Calculated properties

GGA-PBEsol gives a neutral missing hafnium atom (site 2 of 2) in D024 HfPd$_{3}$ in P6$_{3}$/mmc (32-atom cell) a density of states within about 0.4 eV of the Fermi energy of 0.365 states/eV per atom.

DFT-LDA predicts that a neutral missing nickel atom (site 1 of 2) in CoNi$_{3}$Si$_{8}$ in P4/mmm (48-atom cell) has a density of states within about 0.4 eV of the Fermi energy of 0.223 states/eV per atom.

GGA-PBE gives O substituting for C in LiC6 in Cmmm (1 in 24) a density of states within about 0.4 eV of the Fermi energy of 0.111 states/eV per atom.

GGA-PBE gives a neutral missing ruthenium atom in RuNiAl$_{2}$ in P4/mmm (32-atom cell) a density of states within about 0.4 eV of the Fermi energy of 0.426 states/eV per atom.

AM05 gives antiperovskite Ca₃AuN a density of states within about 0.4 eV of the Fermi energy of 0.507 states/eV per atom.

GGA-PBE predicts that Ti$_{4}$Si$_{3}$Ge in Fmmm has a density of states within about 0.4 eV of the Fermi energy of 0.635 states/eV per atom.

GGA-PBEsol predicts that neutral interstitial hydrogen in MgAgSb in I$\bar{4}$m2 (under +1.2% of biaxial strain in the (001) plane, 24-atom cell) has a density of states within about 0.4 eV of the Fermi energy of 0.182 states/eV per atom.

GGA-PBE predicts that a neutral missing carbon atom (site 2 of 2) in Hf$_{5}$Al$_{2}$C$_{3}$ in R$\bar{3}$m (30-atom cell) has a density of states within about 0.4 eV of the Fermi energy of 0.360 states/eV per atom.

DFT-LDA predicts that ScNbS$_{2}$Se$_{2}$ in P3m1 (remark: doubtful) has a density of states within about 0.4 eV of the Fermi energy of 0.723 states/eV per atom.

WC predicts that TaNbCo$_{6}$ in Fm$\bar{3}$m has a density of states within about 0.4 eV of the Fermi energy of 1.077 states/eV per atom.

GFN1-xTB (tight binding) gives HfSi$_{5}$C$_{4}$Ge$_{2}$ in Pmm2 a density of states within about 0.4 eV of the Fermi energy of 0.065 states/eV per atom.

GGA-PBE predicts that Co substituting for Fe in marcasite FeTe2 in Pnnm (25% Co) (remark: doubtful) has a density of states within about 0.4 eV of the Fermi energy of 0.463 states/eV per atom.

DFT-LDA predicts that a substitutional aluminum impurity at the tin site (next to 3 Ge and 1 Si) in Sn$_{2}$SiGe$_{3}$ in P3m1 (1 in 8) has a density of states within about 0.4 eV of the Fermi energy of 0.142 states/eV per atom.

GGA-PBE predicts that a substitutional tin impurity at the phosphorus site in In$_{2}$PAs in R$\bar{3}$m (1 in 7) has a density of states within about 0.4 eV of the Fermi energy of 0.460 states/eV per atom.

GGA-PBEsol gives a neutral missing silicon atom (next to 5 Si and 5 W) in TaW$_{2}$Si$_{6}$ in C2/m (27-atom cell) a density of states within about 0.4 eV of the Fermi energy of 0.335 states/eV per atom.

GGA-PBE predicts that a neutral missing nitrogen atom (next to 3 Hf and 3 Zr) in HfZr$_{2}$CN$_{2}$ in P3m1 (24-atom cell) has a density of states within about 0.4 eV of the Fermi energy of 0.301 states/eV per atom.

GGA-PBEsol gives a substitutional scandium impurity at the zirconium site (6-fold site) in Zr$_{2}$Mo$_{2}$C$_{3}$Si in P6$_{3}$mc (25% Sc) a density of states within about 0.4 eV of the Fermi energy of 0.388 states/eV per atom.

GGA-PBE gives a substitutional phosphorus impurity at the germanium site in WGe in P2$_{1}$3 (12.5% P) a density of states within about 0.4 eV of the Fermi energy of 0.602 states/eV per atom.

rVV10 predicts that Pt substituting for Co (site 3 of 3) in Co3NiB2 in Cmmm (16.7% Pt) has a density of states within about 0.4 eV of the Fermi energy of 0.979 states/eV per atom, a spin polarisation of the electronic states near the Fermi level of -35.86 %, a net spin magnetization integrated over the cell of 4.112 μ_B and a maximum local spin moment of 0.931 μ_B.

DFT-LDA predicts that NbMoB4 in P6/mmm has a density of states within about 0.4 eV of the Fermi energy of 0.383 states/eV per atom.

r²SCAN gives SnGe in Pmma a density of states within about 0.4 eV of the Fermi energy of 0.077 states/eV per atom.

r²SCAN predicts that MgCo$_{6}$Si$_{6}$ in P6/mmm has a density of states within about 0.4 eV of the Fermi energy of 0.380 states/eV per atom.

GGA-PBEsol gives a substitutional tin impurity at the scandium site in a sheet of ScNbSe$_{2}$Te$_{2}$ (25% Sn) a density of states within about 0.4 eV of the Fermi energy of 0.390 states/eV per atom.

AM05 predicts that a substitutional phosphorus impurity at the tin site (next to 1 Ge and 3 Sn) in SnGe$_{3}$ in P3m1 (16.7% P) has a density of states within about 0.4 eV of the Fermi energy of 0.188 states/eV per atom.

GGA-PBEsol gives ZrTiH$_{2}$ in Pmmm a density of states within about 0.4 eV of the Fermi energy of 0.609 states/eV per atom.

DFT-LDA predicts that a substitutional magnesium impurity at the indium site in AgInTe$_{2}$ in R$\bar{3}$m (1 in 7) has a density of states within about 0.4 eV of the Fermi energy of 0.499 states/eV per atom.

GGA-PBE gives a neutral missing tin atom in Li$_{4}$Au$_{2}$SiSn in R3m (32-atom cell) a density of states within about 0.4 eV of the Fermi energy of 0.271 states/eV per atom.

GGA-PBEsol predicts that a substitutional titanium impurity at the scandium site in B2 ScAl in Pm$\bar{3}$m (1 in 16) has a density of states within about 0.4 eV of the Fermi energy of 0.546 states/eV per atom.

optB88-vdW gives HfTaSe$_{4}$ in P$\bar{3}$m1 a density of states within about 0.4 eV of the Fermi energy of 0.349 states/eV per atom.

GGA-PBEsol gives a neutral O interstitial in LaB6 in Pm-3m (28-atom cell) a density of states within about 0.4 eV of the Fermi energy of 0.141 states/eV per atom.

AM05 predicts that a neutral missing oxygen atom (next to 2 Nb and 1 Ti) in HfNbTi$_{2}$O$_{8}$ in Pmmm (36-atom cell) has a density of states within about 0.4 eV of the Fermi energy of 0.294 states/eV per atom.

GGA-PBEsol predicts that a substitutional tantalum impurity at the titanium site in TiNbGe$_{4}$ in F222 (16.7% Ta) has a density of states within about 0.4 eV of the Fermi energy of 0.361 states/eV per atom.